When In4NAs2Sb (I-4) is calculated with DFT (LDA), the volume is 25.2 Å³ per atom.

We ran DFT-r2SCAN on hexagonal Zn₃Pt (P6̄m2) and found that its volume is 14.5 Å³ per atom.

When orthorhombic AlIrS (Pmn2₁) is calculated with DFT-PBEsol, the volume is 15.9 Å³ per atom.

We ran vdW-DF3-opt2 on tetragonal Cu₂ZrHf (P4mm) and found that its volume is 16.7 Å³ per atom.

When monoclinic Al₂GaN₂P (Cm) (+1.2% biaxial strain in the (100) plane) is calculated with DFT-PBEsol, the volume is 13.6 Å³ per atom.

We ran TM on cubic Cu₂YMg (Fm3̄m) and found that its volume is 17.7 Å³ per atom.

When cubic NaCs₂AsBr₆ (Fm3̄m) is calculated with MS-B86bl, the volume is 37.6 Å³ per atom.

We ran SevenNet-l3i5+D3(BJ) (machine-learned potential) on rhombohedral Sn₂HgZnO₆ (R3) and found that its volume is 12.4 Å³ per atom.

When orthorhombic AlInPSb (P222₁) is calculated with HSEsol, the volume is 26.5 Å³ per atom.

We ran r2SCAN-L on rhombohedral SnAg₅ (R32) and found that its volume is 18.7 Å³ per atom.

When tetragonal In₂Rh (I4/mcm) is calculated with DFT-PBEsol, the volume is 19.5 Å³ per atom.

When orthorhombic GaBAsSb (Pmm2) (at 1.5 GPa) is calculated with DFT-r2SCAN, the volume is 20.1 Å³ per atom.

When orthorhombic SnCa₂Te₃ (Immm) (+1% uniaxial strain along [010]) is calculated with DFT (LDA), the volume is 30.9 Å³ per atom.

When rhombohedral MgLiP (R3̄m) is calculated with DFT-PBEsol, the volume is 17.9 Å³ per atom.

We ran DFT-HSE06 on tetragonal Ag₂Ir₄CdMg₅ (I4/mmm) and found that its volume is 16.0 Å³ per atom.

When Cs2BaSrCl6 (P4/m) is calculated with DFT-r2SCAN, the volume is 37.9 Å³ per atom.

When beta1-AlCu₃ (-1% uniaxial strain along [001]) is calculated with DFT-r2SCAN, the volume is 12.1 Å³ per atom.

We ran DFT-HSE06 on ScZrZn2 (P4/mmm) and found that its volume is 18.6 Å³ per atom.

When monoclinic MoP₂ (C2/m) is calculated with DFT-HSE06, the volume is 14.3 Å³ per atom.

We ran DFT-r2SCAN on LiTaOsSn (F-43m) and found that its volume is 15.8 Å³ per atom.

When tetragonal TlZnCsH₄ (I4mm) is calculated with DFT-r2SCAN, the volume is 17.2 Å³ per atom.

We ran DFT-PBEsol on monoclinic Bi₂Ba₂O₂S₃ (C2/m) and found that its volume is 24.0 Å³ per atom.

When InAuNiSn (P3m1) (-0.75% biaxial strain in the (11-20) plane) is calculated with optB88-vdW, the volume is 20.1 Å³ per atom.

We ran DFT-PBEsol on β-V2N (P-31m) and found that its volume is 10.2 Å³ per atom.